formula & space group & theory & net spin moment [μ_B/atom] \\
\hline
silver cyanide & R3m & r2SCAN & 0.00 \\
Mg$_{3}$Ir$_{2}$H$_{4}$ (magnesium iridium hydride) & Cmmm & PBEsol & 0.00 \\
BaSr$_{2}$Ca intermetallic & F$\bar{4}$3m & r2SCAN & 0.00 \\
Heusler GaPd$_{2}$Sc & - & r2SCAN+rVV10 & 0.00 \\